{"formula": "CaIn4Sn3", "sg": "P4/mmm", "xc": "PBE", "ΔH_f [eV atom⁻¹]": -0.15}